Simulation summary

Sn3Si in I-42d, (110) surface, 8.4 Å film | GGA-PBEsol | mean distance to the nearest neighbour 2.715 Å | distance between the film's outermost nuclei 6.580 Å | shortest distance between two atoms 2.666 Å
FePtGa2 in P4/mmm, (110) surface, 4.2 Å film | GGA-PBEsol (remark: doubtful) | mean distance to the nearest neighbour 2.477 Å | distance between the film's outermost nuclei 2.578 Å | shortest distance between two atoms 2.443 Å
vacancy-ordered double perovskite cesium hexachloroplumbate(IV), (111) face, 12.5 Å slab | GGA-PBE | mean distance to the nearest neighbour 2.832 Å | distance between the film's outermost nuclei 9.226 Å | shortest distance between two atoms 2.564 Å
AgF4Y(11-20) in R-3m, 7.9 Å slab | GGA-PBE | mean distance to the nearest neighbour 2.229 Å | distance between the film's outermost nuclei 6.143 Å | shortest distance between two atoms 2.156 Å
niobium metal(111), 8.5 Å slab | GGA-PBEsol | mean distance to the nearest neighbour 2.673 Å | distance between the film's outermost nuclei 6.908 Å | shortest distance between two atoms 2.573 Å
iron diantimonide, slab cut parallel to the (010) plane, thickness of about 10 Å, with substitution of the outermost Sb by As | GGA-PBE | mean distance to the nearest neighbour 2.464 Å | height between the outermost atoms 7.894 Å | distance from a replaced site to the nearest atom of the rest of the film 2.343 Å
As2Ga5P3(11-20) in R3m, 3.9 Å slab | GGA-PBEsol | mean distance to the nearest neighbour 2.321 Å | distance between the film's outermost nuclei 2.630 Å | shortest distance between two atoms 2.282 Å
L11 PtPd in R-3m, (11-20) surface, 9.8 Å film | GGA-PBE | mean distance to the nearest neighbour 2.708 Å | distance between the film's outermost nuclei 8.361 Å | shortest distance between two atoms 2.655 Å
dhcp potassium metal(10-10), 12.2 Å slab | GGA-PBE | mean distance to the nearest neighbour 4.616 Å | distance between the film's outermost nuclei 10.44 Å | shortest distance between two atoms 4.613 Å
Al5CoNi2Rh2(100) in C2/m, 5.9 Å slab | GGA-PBEsol | mean distance to the nearest neighbour 2.387 Å | distance between the film's outermost nuclei 4.533 Å | shortest distance between two atoms 2.280 Å
Fe2CoNi in Pmmm, (110) surface, 6.2 Å film | GGA-PBE | mean distance to the nearest neighbour 2.417 Å | distance between the film's outermost nuclei 4.210 Å | shortest distance between two atoms 2.361 Å
dhcp aluminum(10-10) in P63/mmc, 7.4 Å slab | GGA-PBE | mean distance to the nearest neighbour 2.836 Å | distance between the film's outermost nuclei 6.558 Å | shortest distance between two atoms 2.826 Å
Fe3Ge in Pm-3m, (111) surface, 4.2 Å film | GGA-PBEsol | mean distance to the nearest neighbour 2.449 Å | distance between the film's outermost nuclei 2.531 Å | shortest distance between two atoms 2.411 Å
HfSe8Ta2Zr, 2D form | GGA-PBE | mean distance to the nearest neighbour 2.632 Å | height between the outermost atoms 3.270 Å | lattice constant a 7.249 Å | lattice constant b 12.61 Å | mean distance from Hf to its 6 nearest neighbours 2.674 Å | mean distance from Zr to its 6 nearest neighbours 2.689 Å
Al3BP4(010) in Cm, 3.7 Å slab | GGA-PBE | mean distance to the nearest neighbour 2.107 Å | distance between the film's outermost nuclei 3.392 Å | shortest distance between two atoms 1.898 Å
MoN2Ta(10-10) in P-3m1, 9.9 Å slab | LDA | mean distance to the nearest neighbour 2.117 Å | distance between the film's outermost nuclei 8.649 Å | shortest distance between two atoms 2.075 Å